Task: estimate the PBE0-D4//rev-vdW-DF2 result for solid Ti2(dmae)4(C2H4O2)2 (C2H4O2 has SMILES [O-]CC[O-]) (P-1 molecular crystal with 1 formula unit in the primitive unit cell) (remark: the same calculation in rev-vdW-DF2 missed its lab check on differences between like compounds; melting and decomposition are ignored; this method overstates metal-organics' vapor pressures, on average over tenfold).
Answer: log10 of the vapor pressure in Pa at 25 °C -4.5, log10 of the vapor pressure in Pa at 175 °C 2.7, log10 of the vapor pressure in Pa at 225 °C 4.2, log10 of the vapor pressure in Pa at 275 °C 5.5 and T_sub at a vapor pressure of 1 Torr 430 K

Task: estimate the r2SCAN-D4/SMD//B3LYP-D4 result for HF-mediated Si–O bond scission in aqueous SiF3-OSn(OH)3 (a molecular model of tin silicate) (with 3 extra explicit water molecules and 1 M etchant, via an associative route) (remark: this method missed its lab check; includes the metal's uptake of water; the metal may hold too few waters; forms with a further bridge, which can be much lower, were left out).
Answer: Gibbs energy change ΔG for forming the prereaction complex from the separated reactants at 25 °C -51.1 kJ/mol, ΔG at 25 °C from the separated reactants to the first transition state (Si–F bond formation with hydrogen transfer) -34.0 kJ/mol, ΔG(INT1, adduct) at 25 °C relative to separated reactants -53.7 kJ/mol, TS2 free energy vs. free reactants (2 H transfers, 25 °C) -42.0 kJ/mol, ΔG of the second intermediate vs. separated reactants (adduct, 25 °C) -47.7 kJ/mol and relative Gibbs energy of the third transition state (Si-O bond formation, 25 °C, separated reactants = 0) -36.3 kJ/mol